Calculated properties

compound, case, functional, remark, ΔG°(25 °C) [kJ mol⁻¹]
"aqueous conversion of [MnF(OH)(H2O)4]⁺ (octahedral, quintet) to [MnF(OH)(H2O)3]⁺ (square pyramidal, quintet)", balanced with H2O(l), PBE0-D3(BJ)/SMD//B3LYP-D4 with no outer waters, not checked against measurements, 18.9
"the aqueous conversion of [WO(C3H4O3)(OH)2(H2O)] (distorted octahedral, singlet, ligand bound by 1 alcohol O and 1 carboxyl O) to [WO(C3H4O3)(OH)2] (square pyramidal, singlet, ligand bound by 1 alcohol O and 1 carboxyl O)", "balanced by liquid water; ligand, in any protonation state: L-lactate", LC-ωPBE-D3(BJ)/SMD//B3LYP-D4 with no outer waters, not checked against measurements, 11.1
"aqueous conversion of [MoOF2(OH)3]²⁻ (octahedral, doublet) to [MoO2F2(OH)]²⁻ (trigonal bipyramidal, doublet)", balanced with H2O(l), ωB97M-V/SMD//B3LYP-D4 with no outer waters, not checked against measurements, 5.4
"aqueous conversion of [Zr(HPO4)(H2PO4)(OH)(H2O)5] (dodecahedral, singlet, ligand bound by 2 phosphoryl O, protonated at phosphoryl O ×3) to [Zr(HPO4)(H2PO4)(OH)(H2O)3] (pentagonal bipyramidal, singlet, ligand bound by 3 phosphoryl O, protonated at phosphoryl O ×3)", "balanced by liquid water; ligand, in any protonation state: phosphate", ωB97M-V/SMD//B3LYP-D4 with 12 explicit outer waters and a learned potential's vibrations, not checked against measurements; unsure by about 10 kJ/mol, 6.0
"aqueous conversion of [Ge(C4H4O6)(OH)2(H2O)] (trigonal bipyramidal, singlet, ligand bound by 1 alcohol O and 1 carboxyl O, protonated at alcohol O and carboxyl O) to [Ge(C4H4O6)(OH)2(H2O)2] (octahedral, singlet, ligand bound by 1 alcohol O and 1 carboxyl O, protonated at alcohol O and carboxyl O)", "balanced by liquid water; ligand, in any protonation state: L-tartrate", ωB97M-V/SMD//B3LYP-D4 with 12 explicit outer waters and a learned potential's vibrations, not checked against measurements; unsure by about 10 kJ/mol, 20.0
"the aqueous conversion of [Zn(C2H6O2)(H2O)4]²⁺ (octahedral, singlet, ligand bound by 2 alcohol OH, protonated at coordinated alcohol O ×2) to [Zn(C2H6O2)(H2O)5]²⁺ (octahedral, singlet, ligand bound by 1 alcohol OH, protonated at alcohol O and coordinated alcohol O)", "balanced by liquid water; ligand, in any protonation state: ethylene glycol", LC-ωPBE-D3(BJ)/SMD//B3LYP-D4 with no outer waters, not checked against measurements, 18.9
"aqueous conversion of [In(H3SiO4)2(H2O)4]⁺ (octahedral, singlet, ligand bound by 2 O, protonated at O ×6) to [In(H3SiO4)2(H2O)5]⁺ (pentagonal bipyramidal, singlet, ligand bound by 2 O, protonated at O ×6)", "balanced by liquid water; ligand, in any protonation state: silicate", PBE0-D3(BJ)/SMD//B3LYP-D4 with no outer waters, not checked against measurements, 27.5
"aqueous conversion of [Zr(C2O4)2(H2O)4] (square antiprismatic, singlet, ligand bound by 4 carboxyl O) to [Zr(C2O4)2(H2O)5] (tricapped trigonal prismatic, singlet, ligand bound by 4 carboxyl O)", "balanced by liquid water; ligand, in any protonation state: oxalate", ωB97M-V/SMD//B3LYP-D4 with no outer waters, not checked against measurements, 30.1